Simulation summary

NaLi3Sr2O4 (space group Cm, no. 8)
functional: PBEsol
mean Na–neighbor distance (7 nearest neighbors): 2.416 Å
mean Li–neighbor distance (7 nearest neighbors): 2.249 Å